bare Mo(110), Mo(CO)6 adsorbed on a full inhibitor layer of 2,2,6,6-tetramethyl-3,5-heptanedione (enol) (bound by Hthd → C11H19O2* + ½ H2; 1.3 per nm²), 1.54 nm² cell, gas at 10 Pa
functional: transition-state theory on r2SCAN+rVV10
remark: not checked against measurements; it binds more strongly between the inhibitors; with estimated vibrations
log10 θ_mol,eq (fractional, non-reactive) at 250 °C: -9.5

OH-terminated amorphous Al2O3 (7.2 OH nm⁻²), dicarbonyl(cyclopentadienyl)(ethyl)ruthenium adsorbed, 1.11 nm² surface unit cell
functional: r2SCAN+rVV10
remark: includes a surface proton's move; one patch of a glass that a learned potential made; the slab has a lower form
Δμ per cell on adsorption (positive for positive end outward): 0.58 e Å
zero-point correction to the adsorption energy, ΔE_ZPE: 0.04 eV
entropy of adsorption in the harmonic approximation at 250 °C and 1 bar: -202 J/(mol K)

short-circuited Mo(110)/Hf0.5Zr0.5O2(001)/Mo(110) capacitor with a polar Pca2_1 film, 8 cation layers, chemically ordered alloy, +2% biaxial epitaxial strain, body-centered cubic Mo strained into lattice match with the film, sharp-interface monodomain model, P relative to Fm-3m fluorite
functional: r2SCAN+rVV10
remark: not checked against measurements
zero-field out-of-plane polarisation of the structure at the film centre, referenced to the cubic fluorite phase: 48.4 μC cm⁻²
electric displacement field at the center of the film: 48.1 μC cm⁻²
mid-film strain along the film normal, referenced to bulk with identical in-plane lattice constants: -0.2 %
mean bulk cation–anion polar displacement along the out-of-plane direction: 0.27 Å

(0001) surface of 4H-SiC with every top-layer Si atom terminated by a single OH, Zr atom (in C8H26N4Zr; bonded to 4 N, and to 3 O of the surface) of reacted Zr(NMe2)4 (turned into C8H26N4Zr (with H2 from the slab, on O)), adsorption density 1.02 nm⁻²
functional: PBEsol ΔSCF on r2SCAN+rVV10 geometries
remark: not checked against measurements; an idealized termination; other products may be lower; less sure for a transition metal in a compound
core-level Zr 3d5/2 binding-energy shift (relative to Zr bonded to 4 N in gaseous Zr(NMe2)4): 0.81 eV